Computed values

Compound; Space group; Case; Theory; Root-mean-square displacement of Y along one axis at 298 K by r2SCAN [Å]
tetragonal YCo2Si2; I4/mmm, no. 139; element: Y; r2SCAN+rVV10, harmonic; 0.063